Simulation summary

Q: What does r2SCAN give for interstitial O in amorphous InGaZnO4 of low density (5.24 g/cm³) (charge -2, as an oxide ion, with O bonded to Ga at 1.90 Å, Zn at 2.16 Å, In at 2.21 Å, In at 2.39 Å) (remark: a learned potential made the glass; a lower form exists)?
A: The maximum harmonic wavenumber ν̃_max of the defect atoms, host held fixed is 516 1/cm and the net atomic charge of that O from Bader analysis is -1.32 e.

Q: What does HSE06 ΔSCF on r2SCAN geometries give for an In atom (with a share of the trapped electrons; neighbours O at 2.12, 2.19, 2.19, 2.32 and 2.34 Å; nearest metal In at 2.87 Å; 2.07 Å from the defect) at an O vacancy holding one H (charge -1; as H on metal; the missing O was bonded to 3 In; nearest metals In at 1.8 Å, In at 2.1 Å, In at 2.7 Å, In at 3.5 Å and In at 3.6 Å) in amorphous In-Zn mixed oxide with a molar In-to-Zn ratio of 2:1 (remark: not checked against measurements; a learned potential made the glass; it may ionize in a larger cell; metals trap two of the electrons, and in HSE06 such forms are almost never as stable as charge +1; without the cell's charged background, about 0.2 eV higher per unit of positive charge)?
A: The In 3d BE shift vs. mean In BE of the defect-free film is -0.81 eV.

Task: estimate the PBE0-D3(BJ)/SMD//B3LYP-D4 result for the aqueous cleavage of the Si-H bond of Si(SiH3)3-H (a cluster model of silicon) by OH⁻ (4 further explicit waters, etchant at 1 mol/L, associative path) (remark: this method missed its lab check; the change with temperature is unreliable).
Answer: base-10 logarithm of the per-bond Eyring rate in s⁻¹ at 80 °C and an etchant concentration of 1 mol L⁻¹ 0.9

Q: What does ωB97M-V/SMD//B3LYP-D4 with no outer waters give for the aqueous-phase reaction [Zr(OH)₂(H₂O)₆]²⁺ + C₆H₆O₃ → [Zr(C₆H₅O₃)(OH)(H₂O)₄]²⁺ + 3 H₂O (ligand, in any protonation state: maltolate) (remark: not checked against measurements, and ωB97M-V/SMD's mean absolute error on binding constants is 9.3 log units)?
A: The log K value for the reaction at 25 °C is 11.3 and the standard molar Gibbs energy of reaction at 25 °C is -64.7 kJ/mol.

Task: estimate the transition-state theory with Eckart tunneling on ωB97M-V//ωB97X-D3(BJ) result for the gas-phase reaction MoO2Br2 + SiCl(OSiH3)3 → MoO2BrCl + SiBr(OSiH3)3 (second reactant: a molecular model of a chloride; surface modeled: silica) (remark: not checked against measurements).
Answer: log10 of the per-collision reaction probability at 100 °C in the high-pressure limit -23.5, log10 of the per-collision reaction probability at 200 °C in the high-pressure limit -20.1, log10 of the per-collision reaction probability at 300 °C in the high-pressure limit -17.9 and log10 of the per-collision reaction probability at 400 °C in the high-pressure limit -16.3

Q: What does r2SCAN+rVV10 give for the band of the bend of SiH bonded to Ge and two Si (2 modes per cell) at the reacting site after the step GeH3* → GeH* + H2(g) (at two bonded surface atoms (Ge-GeH3 and Ge-H)) on otherwise H-covered Si(110) (1.3 nm² cell) (remark: not checked against measurements; the product may have lower forms)?
A: The infrared band strength per cell for out-of-plane polarisation is 0.9 km/mol.

Q: What does r2SCAN+rVV10 give for one fluorine atom on suspended monolayer 1H-WS₂ with a single top-side sulfur vacancy (remark: barely checked against measurements)?
A: The binding energy Eb at the lowest-energy site (with respect to the isolated atom, positive for binding) is 4.16 eV, the deepest-site binding energy relative to ½ F₂ (negative if favourable) is -3.31 eV and the change in adsorption energy from the pristine sheet to the deepest site, negative if more strongly bound is -2.84 eV.

Q: What does PBEsol on r2SCAN geometries give for Zn_Ta substitutional defect in amorphous Ni₅₀Ta₅₀ (avg. over sites) (remark: not checked against measurements; a learned potential made the glass; only 2 sites gave a value)?
A: The E_sub with μ_Zn and μ_Ta set to the bulk elements is -0.11 eV.

Q: What does r2SCAN with half a core hole give for an O atom (neighbours Ga at 1.81 Å (which has 4 O), Ga at 2.03 Å (6 O), In at 2.20 Å (5 O)) in amorphous In-Ga mixed oxide with a molar In-to-Ga ratio of 1:5 (quenched sample no. 1, free of defects, convolved with a 1 eV broadening function, energies calibrated on the observed peak of ZnO) (remark: such values missed their lab check; a learned potential made the glass)?
A: The E_onset (O K-edge, σ = 0.25 Mb) is 532.13 eV, the normalized first moment of the O K-edge XAS spectrum over 528–548 eV is 539.04 eV, the oxygen K-edge absorption peak energy (1st of 3 peaks) is 535.2 eV, the absorption peak position E_peak at the O K edge (peak 2 of 3) is 539.2 eV and the hν at O K-edge XAS peak 3 of 3 is 543.2 eV.

Task: estimate the RPBE//r2SCAN+rVV10 result for the removal of one surface atom as GeO(g) on Ge(111):H (1 ML H on the top Ge atoms) after adsorption of 21.7 O per nm² (1.25 nm² surface cell) (remark: not checked against measurements; a rebuilt layer, which a real surface needn't reach; an upper bound).
Answer: lowest removal energy found among the sites, with any ligands supplied by the surface 3.00 eV

Q: What does PBE0-D3(BJ)/SMD//B3LYP-D4 give for the reaction of Si(OH)₃(OP(O)(OH)₂) with H₂O₂ in water to form H₃PO₄ and Si(OH)₃(OOH) (undissociated solutes at 1 mol L⁻¹ in pure water, no explicit solvent molecules) (remark: checked against only a few measurements)?
A: The reaction Gibbs energy ΔrG at 25 °C is 18.2 kJ/mol.

Task: estimate the RPBE//rev-vdW-DF2 result for the reaction Si2Cl6* → 2 SiCl3* on Co/Si-terminated CoSi(100) precovered with 13.7 Si per nm² (surface cell area 1.17 nm²) (remark: the barrier may be too low, as DFT didn't follow the whole path; DFT didn't follow the whole path; the reactant is unbound in this method, so this means little).
Answer: activation energy from the adsorbed reactant 0.71 eV

Q: What does r2SCAN+rVV10//rev-vdW-DF2 give for decomposition of adsorbed CHCHCCHC to adsorbed CHCHCCH and adsorbed atomic carbon on Al-terminated NiAl(100) (remark: not checked against measurements)?
A: The energy of reaction with all species adsorbed separately is -0.48 eV.

Q: What does HSE06 give for an added P atom (bonded to 2 Si at 2.23 to 2.24 Å and 1 Al at 2.64 Å; 0.5 Å into the Si from the interface) at a Si dangling bond (backed by two Si and one O) with P in place of the Si (charge -2; 0.5 Å into the Si from the interface) in a stack of Al₂O₃ film on the Si(001) substrate (remark: one small model of the interface; includes a wider rearrangement of the stack; the defect has rebonded away from its first site)?
A: The ground-state intrinsic atomic orbital (IAO) charge on the phosphorus atom is -0.40 e.

Task: estimate the r2SCAN result for GaSb (space group F-43m) doped with 5.5×10²⁰ cm⁻³ Si occupying 3.12% of the Ga sublattice (without spin-orbit coupling, r2SCAN+rVV10 cell size and shape kept as before doping, periodically spaced neutral dopants) (remark: not checked against measurements; the sampled k-points may miss some valleys).
Answer: Fermi level referenced to the CBM in the charged, jellium-compensated undoped cell with as many conduction electrons 0.539 eV

Q: What does HSE06 ΔSCF on r2SCAN+rVV10 geometries give for an O atom (in C4H13HfN2O; bonded to H and Hf; accepting an H bond from O) of the adsorbed product of the step O-Hf(NMe2)3* + H2O → O-Hf(NMe2)2(OH)* + HNMe2 (earlier: Hf(NMe2)4 binds at O-H and loses NMe2 as HNMe2) on hydroxyl-terminated hexagonal La₂O₃(0001) with a surface OH density of 10.0 nm⁻² (coverage = 0.83/nm2) (remark: its lab check passed, but had no case like this; one of several forms of this termination; the surface is metastable, as it has a lower form; the product may have lower forms; a little less sure, as it converged slowly)?
A: The binding energy Eb of the oxygen 1s level with respect to the vacuum level of the surface without adsorbates (calibrated to one measured line) is 534.32 eV.

Q: What does r2SCAN+rVV10//rev-vdW-DF2 give for AlH(CH₃) on Al/Co-terminated CoAl(110) with 6.6 preadsorbed CH₃ per nm² (surface cell area 0.91 nm²) (remark: the same calculation in rev-vdW-DF2 missed its lab check on clean surfaces; the layer rearranges into a higher form than its reference, and a lower one may exist; the slab's lower magnetic state isn't used)?
A: The formation energy referenced to solid aluminum and CH₄ gas is -0.88 eV and the shift in adsorption energy vs. the clean surface (positive if weaker) is 0.90 eV.

Task: estimate the optB88-vdW on rev-vdW-DF2 geometries result for an ordered monolayer of the carboxylic acid C7HF5O2 (R-COOH → RCOO* + ½ H2, R = pentafluorophenyl) on bare Ru(0001) (3.17 molecules per nm², 2 per cell) (remark: this kind of calculation missed its lab check; such changes were mostly too negative; noisy by about 0.05 eV).
Answer: coating-induced work function change 0.00 eV

Q: What does ωB97X-D3(BJ) give for the insertion reaction RuCl₄ + SiH₂ → Ru(SiH₂Cl)Cl₃ in the gas phase?
A: The Hirshfeld charge of the ruthenium atom in the product is 0.42 e and the Hirshfeld charge of the silicon atom in the product is 0.23 e.

Task: estimate the HSE06 result for an O vacancy with added S near the interface of amorphous HfO2 on amorphous In2O3 (0.0 Å into the amorphous HfO2 from interface 1) (remark: one site in one model; this method missed its lab check).
Answer: isotropic part of the 33S hyperfine tensor at the atom with the largest spin, charge state +1 84.7 MHz

Task: estimate the LAK with a full core hole on r2SCAN geometries result for an O atom (of a hydroxyl; neighbours Zn at 2.01 Å (which has 4 O), Zn at 2.08 Å (5 O), In at 2.25 Å (5 O); H at 0.991 Å; 0.99 Å from the defect) at interstitial H (charge +1; as a hydroxyl; nearest metals Zn at 2.4 Å, In at 2.8 Å, Zn at 2.8 Å, Zn at 2.8 Å and In at 2.9 Å) in amorphous In-Zn mixed oxide with a molar In-to-Zn ratio of 1:5 (spectral broadening 1 eV, measured ZnO peak used as the energy calibration standard) (remark: not checked against measurements; a learned potential made the glass; includes a lasting rearrangement of the glass).
Answer: O K-edge absorption cross section at the 1st of 3 peaks 1.00 Mb, maximum cross-section σ_max of O K-edge absorption peak 2 of 3 1.23 Mb and O K-edge NEXAFS cross section at the 3rd of 3 maxima 0.39 Mb

Q: What does LAK ΔSCF on r2SCAN geometries give for a random atom in amorphous Ga-Zn mixed oxide with a molar Ga-to-Zn ratio of 1:2 (defects: none) (remark: not checked against measurements; a learned potential made the glass)?
A: The Ga 2p BE shift vs. the defect-free film's Ga mean (average of 14 sites) is -0.06 eV, the shift in Ga 2p core-electron binding energy (ΔCEBE) from the Ga average of the film without defects, minimum of 14 sites is -0.62 eV, the Eb(Ga 2p, highest of 14 sites) − Eb(Ga 2p, defect-free film mean) is 0.48 eV, the 1σ spread of the Ga 2p core-level binding-energy shift over 14 sites is 0.32 eV, the O 1s BE shift vs. the defect-free film's O mean (average of 56 sites) is 0.01 eV and the shift in O 1s core-electron binding energy (ΔCEBE) from the O average of the film without defects, minimum of 56 sites is -0.83 eV.

Q: What does RPBE//r2SCAN+rVV10 give for the reaction O-Ti(NMe2)3* + O → O-Ti(NMe2)2(NMeCH2)* + OH (hydrogen abstraction by a radical; following O-H* + Ti(NMe2)4 → O-Ti(NMe2)3* + HNMe2; the grafted Ti is bonded to one O of the surface) on hydroxylated anatase TiO₂(001) (4.7 terminal OH nm⁻²) (1.28 nm² surface cell) (remark: not checked against measurements; its electronic state is in doubt; the starting surface has a lower form)?
A: The energy of the separated products relative to the separated reactants is -1.14 eV.

Q: What does DD-r2SCAN give for Ag on Zn's site in wurtzite ZnO (P63mc) (in its lowest form at each charge) (remark: not checked against measurements)?
A: The acceptor level (-/0) above Ev is 1.54 eV, the linear pressure coefficient of ε(0/-1) − E_VBM is 2 meV/GPa and the d(EC − ET)/dp, 0/-1 level is 14 meV/GPa.
As measured, ZnO (P63mc) has a defect level above the valence band of 200 meV (for Ag, acceptor, approximate).